Calculated properties

Compound; Symmetry; Case; Theory; Remark; Result
MnNb8; I4/mmm; (100) face, 19.3 Å film; optPBE-vdW; doubtful: it includes the strain energy of another functional's geometry; surface energy per unit area 2.41 J/m2
Ba2CaSr6; C2/m; -; PBEsol; -; bulk modulus B 12 GPa
O5Sr3Ti; I4/mcm; Rb substitutional on Sr (10-fold site), 1 in 12; r2SCAN+D3(BJ)-ATM; -; "net μ_spin per cell 1 μB; largest atomic spin magnetic moment 0.270 μB"
Nb3Ni5Sb5; C2; neutral Ni on the Nb site (site 2 of 2), 26-atom cell; r2SCAN+rVV10; doubtful: the moment doesn't fit the electron count, so bands are partly filled on this k-mesh; "net μ_spin per cell 1.422 μB; largest atomic spin magnetic moment 0.797 μB"